| formula | symmetry | system | method | remark | result | lab value |
|---|---|---|---|---|---|---|
| zinc-blende HgTe | - | Bi$_{Te}$ defect, 6.25% Bi | PBEsol0 | doubtful: the k-mesh, or the interpolation on it, may be too coarse | calculated widest band gap in the vicinity of the Fermi level 0.640 eV; calculated highest occupied to lowest unoccupied eigenvalue gap 0.640 eV; net spin magnetization integrated over the cell 3 Bohr magnetons; maximum atom-resolved spin moment 0.306 Bohr magnetons | undoped HgTe (F-43m): band gap 0.0 eV (300 K) |
| ordered AuAl$_{1.25}$Ga$_{0.75}$ | P$\bar{4}$3m | neutral V$_{Ga}$ defect, 24-atom cell, from the pure elements | PBE+D3(BJ) | doubtful: it includes the strain energy of another functional's geometry | ΔE$_{f}$ 1.7 eV | - |
| EuS | Fm$\bar{3}$m | - | PBEsol | - | net magnetic moment μ 3.5 μ_B/atom | saturation moment per atom 3.44 μB (rock-salt) |
| LiAg | P4/mmm | - | LAK | - | c-axis resistivity–mean free path product 10.42 10⁻¹⁶ Ω m² | - |
| VNiSi | F$\bar{4}$3m | neutral vanadium self-interstitial, 24-atom cell, from the pure elements | PBE | - | ΔE$_{f}$ 0.4 eV | - |
| InAl$_{5}$N$_{6}$ | R3 | neutral V$_{Al}$ defect (site 2 of 3), 24-atom cell | r2SCAN | - | mean outward displacement of first-shell atoms from the defect site 0.211 Å; greatest distance moved by any host atom 0.219 Å | - |
| MgBeO$_{2}$ | Cm | - | MACE-MPA-0 (machine-learned potential) | - | K$_{0}$ 145 GPa | - |
| Ba4ZnCd3O4Se4 | Pm | - | PBE | - | conduction-band effective mass 0.28 m₀ | - |
| ε-InSe | - | 2D sheet, 3 layers | LDA | - | ionisation energy 5.7 eV | - |
| ordered Ga$_{0.5}$Al$_{0.5}$(010) slab | Cm | 8.9 Å film | PBE | doubtful: it includes the strain energy of another functional's geometry | surface energy σ 0.7 J m-2 | - |
| ordered Si$_{0.75}$Ge$_{0.25}$O$_{2}$ | C2 | - | rigid-ion Morse (force field) | - | average volume per atom 14 A^3/atom | - |
| ordered AlP$_{0.125}$As$_{0.875}$ | Cm | - | MACE-MPA-0 (machine-learned potential) | - | G$_{VRH}$ 36.20 GPa; Hill-averaged Young's modulus 95.29 GPa; max. Γ phonon freq. (computed cell) 396.6 cm^-1; Poisson's ratio (Voigt–Reuss–Hill average) 0.316; empirical Vickers hardness estimate 5.466 GPa; longitudinal wave velocity of the polycrystalline aggregate 6.224 km s⁻¹ | - |
| TiO$_{2}$(B) | - | (001) facet, 19.0 Å film | Buckingham (force field) | - | surface energy σ 1.0 J m-2 | TiO2 (rutile, P42/mnm): mean surface energy 2.2 J/m² (calorimetry) |
| ordered Hf$_{0.75}$Zr$_{0.25}$O$_{2}$ | Amm2 | - | HSE06@PBE | - | calculated widest band gap in the vicinity of the Fermi level 6.394 eV; calculated highest occupied to lowest unoccupied eigenvalue gap 6.394 eV | - |
| ordered Si$_{0.5}$Ge$_{0.5}$ | R3m | C$_{Ge}$ defect (next to 1 Ge and 3 Si), 25% C | PBE | - | lattice parameter a 3.763 Å; c-axis length 37.27 Å; doped-site bond distance d$_{avg}$, averaged over the 4 nearest neighbours 2.183 Å; change in average atomic volume -13.35 % | - |
| γ-Ni | - | - | MEAM (force field) | - | longitudinal wave velocity of the polycrystalline aggregate 5.912 km s⁻¹; speed of sound (shear waves, polycrystal) 3.229 km s⁻¹; θ$_{D}$ from elastic constants 483.4 K | longitudinal speed of sound 5.63 km/s (293 K, isotropic solid), transverse speed of sound 3000 m/s (298 K), Debye temperature 375 K (fcc, mean value) |
| TiSn2S3Se3 | R3 | - | LDA | doubtful: it includes the strain energy of another functional's geometry | formation energy -0.6 eV/atom | - |
| Zr$_{4}$RuPt$_{3}$Si$_{4}$ | Pm | Sb$_{Si}$ defect (site 2 of 4), 1 in 8 | MACE-MPA-0 (machine-learned potential) | - | substitutional energy 1.3 eV | - |
| BaAl2Si2 | Pnma | (010) surface, 8.5 Å film | PET-OMAD-S (machine-learned potential) | - | surface energy σ 0.8 J m-2 | - |
| GeSi$_{2}$N$_{4}$ | P2$_{1}$/m | - | MS2 | doubtful: it includes the strain energy of another functional's geometry | formation energy -0.8 eV/atom | - |
| CrGaS$_{2}$Br$_{2}$ | Pmm2 | 2D sheet, 1 layer | rev-vdW-DF2 | - | ionisation energy 6.1 eV | - |
| Ca2AuN | P2_1/m | neutral oxygen at an interstitial site, relative to the pure elements, supercell of 32 atoms | r2SCAN | doubtful: it includes the strain energy of another functional's geometry | ΔE$_{f}$ -2.8 eV | - |
| Pt$_{3}$SiGe | Cmcm | - | PET-OMat-S (machine-learned potential) | - | K$_{0}$ 177 GPa | - |
| InAlMgO4 | R3m | - | PBEsol | - | average volume per atom 11 A^3/atom | - |